Computed values

[r2SCAN+rVV10] CdInSbTe (Pmn21): mass per unit volume = 5.70 g/cm3, E_coh = 2.65 eV/atom
[r2SCAN+rVV10] NH4SnBr3 (Pna21), no spin: mass per unit volume = 3.76 g/cm3, E_coh = 3.13 eV/atom
[r2SCAN meta-GGA] orthorhombic MnCo2In8 (#65): modulus of rigidity = 33 GPa, Young's modulus E = 85 GPa
[r2SCAN meta-GGA] monoclinic Ag24Sb7NS32 (#8): computed Eg = 0.48 eV